Simulation summary

Crystal, Symmetry, Theory, Result
La(SH)3, P63/m, DFT-r2SCAN, electron density of states mass 1.4 m_e; effective density of conduction states at 300 K 4.4e+19 per cm³; distance to the next conduction band 0.21 eV; hole mass 0.76 m_e; hole density of states mass 0.78 m_e; effective density of valence states at 300 K 1.7e+19 per cm³
Nb3W4Mo4, C2/m, DFT-r2SCAN, width of hyperbolic range 0.00 eV; mean interband ε2 from 800 to 2500 nm 35
AgPdSe3, C2/m, DFT-r2SCAN, energy of formation -0.18 eV per atom
Sr2LaSbO6, R-3, DFT-r2SCAN, bulk modulus 126 GPa
FrLuZnTe3, Cmcm, r2SCAN+rVV10, mean Bader charge (Fr) 0.79 e; mean Bader charge (Lu) 1.82 e; mean Bader charge (Zn) 0.54 e; mean Bader charge (Te) -1.05 e
Ti3Pd2Zn2, R-3m, DFT-r2SCAN, states at the Fermi level 0.58 per eV per atom
Ba2BS6, P21/c, r2SCAN+rVV10, shear modulus 13.7 GPa; Young's modulus 35.9 GPa; Poisson ratio 0.31; density 3.51 g/cm³; hydrostatic bulk modulus 31.7 GPa; universal anisotropy index 0.64
Li4Ce3YSe8, R-3m, DFT-r2SCAN, energy of formation -1.93 eV per atom
Ca2AgO2(AsO4), Cmc21, DFT-r2SCAN, "electrons per atom (filled shells, Ag 4d) 9.0; band centre from the valence band top (filled shells, Ag 4d) -4.06 eV; electrons per atom (filled shells, As 4s) 0.5; band centre from the valence band top (filled shells, As 4s) -7.72 eV; electrons per atom (filled shells, As 4p) 1.2; band centre from the valence band top (filled shells, As 4p) -4.25 eV"
CaLaNi4In2, Pmm2, DFT-r2SCAN, width of hyperbolic range 0.00 eV; mean interband ε2 from 800 to 2500 nm 41
TlCeSe2, R-3m, r2SCAN+rVV10, bulk modulus 42 GPa
CaPd4Sn12, Im-3, DFT-r2SCAN, mean Bader charge (Ca) 1.42 e; mean Bader charge (Pd) -0.88 e; mean Bader charge (Sn) 0.17 e
Ca2Ni4SnAs3, P-4m2, DFT-r2SCAN, nearest neighbours (Ni–As) 2.33 Å; nearest neighbours (Ni–Sn) 2.49 Å; nearest neighbours (Ca–Ni) 3.11 Å
Cm2Ta2O7Cl2, C2/m, DFT-r2SCAN, "sizes of spin moments (with spin-orbit coupling, Cm) 6.26 μB"
LiTl2AgF8, P-1, r2SCAN + spin-orbit coupling, valence spin splitting 0.00 meV; valence spin splitting coefficient α 0.00 eV Å; conduction spin splitting 0.00 meV; conduction spin splitting coefficient α 0.00 eV Å
C3H3AgN2, Pbca, r2SCAN+rVV10 shifted to the HSE06 gap, refractive index at long wavelengths 1.91; electronic permittivity 3.66; refractive index at 589 nm 1.97; birefringence at long wavelengths 0.163; birefringence at 589 nm 0.178; Abbe number 22
W(BO3)2, C2/m, r2SCAN+rVV10, electron mass within layers 0.62 m_e; electron density of states mass 1.0 m_e; effective density of conduction states at 300 K 2.6e+19 per cm³; distance to the next conduction band 0.85 eV; hole mass 1.9 m_e; hole mass within layers 1.3 m_e
Sr2Rh4IrSb3, P-4m2, DFT-r2SCAN, "electrons per atom (filled shells, Sb 5p) 3.6; band centre from the Fermi level (filled shells, Sb 5p) -3.88 eV"
Cs3NaAg2Bi2, Pm, r2SCAN+rVV10, calculated least direct gap 1.11 eV; calculated band gap with spin-orbit coupling 0.73 eV
C18H8Ag3N3O3, C2/c, r2SCAN+rVV10, electron density of states mass 3.5 m_e; effective density of conduction states at 300 K 1.6e+20 per cm³; distance to the next conduction band 0.03 eV; hole mass 2.5 m_e; hole density of states mass 2.5 m_e; effective density of valence states at 300 K 9.8e+19 per cm³
K2AuP, Cmcm, r2SCAN + spin-orbit coupling, valence spin splitting 0.00 meV; valence spin splitting coefficient α 0.00 eV Å; conduction spin splitting 0.00 meV; conduction spin splitting coefficient α 0.00 eV Å
K2AgI4, P21/m, r2SCAN+rVV10, field gradient Vzz (Ag) -9.90 ×10²¹ V/m²; field gradient's asymmetry (Ag) 0.78
Rb2MgH4, Pnma, DFT-r2SCAN, elastic constant (C11) 33.3 GPa; elastic constant (C12) 7.2 GPa; elastic constant (C13) 8.0 GPa; elastic constant (C22) 24.6 GPa; elastic constant (C23) 6.2 GPa; elastic constant (C33) 24.8 GPa
PbMnO3, P2/c, r2SCAN+U+rVV10, energy of formation -1.55 eV per atom
Sr2Cu4BiAs3, P-4m2, DFT-r2SCAN, quadrupole coupling size (Bi) 745 MHz; highest NQR line (Bi) 124 MHz
BaSnSe2F, P4/nmm, r2SCAN+rVV10, interband ε2 (0.5 eV) 0.12; interband ε2 (0.75 eV) 1.8; interband ε2 (1 eV) 1.8; interband ε2 (1.25 eV) 4.6; interband ε2 (1.5 eV) 6.3; interband ε2 (2 eV) 6.2
Cs4RbH5, R-3m, r2SCAN+rVV10, energy of formation -0.29 eV per atom
Rb3Au3Bi2, R-3m, r2SCAN+rVV10, mean Bader charge (Rb) 0.75 e; mean Bader charge (Au) -0.51 e; mean Bader charge (Bi) -0.37 e
InGeWO6, P42nm, r2SCAN+U, field gradient Vzz (In) 7.35 ×10²¹ V/m²; field gradient's asymmetry (In) 0.99; quadrupole coupling size (In) 137 MHz; highest NQR line (In) 21.0 MHz; field gradient Vzz (Ge) -4.58 ×10²¹ V/m²; field gradient's asymmetry (Ge) 0.84
Nb2Co2Ni, Immm, DFT-r2SCAN, largest spin moment within a sphere 0.86 μB
(NH4)2Fe(SO4)2·6H2O, P21/c, r2SCAN+U+rVV10, net moment 0.10 μB per atom
Sr2Pd6P3, P-62m, DFT-r2SCAN, shear modulus 46.4 GPa; Young's modulus 122 GPa; Poisson ratio 0.32; density 7.54 g/cm³; hydrostatic bulk modulus 111 GPa; universal anisotropy index 0.01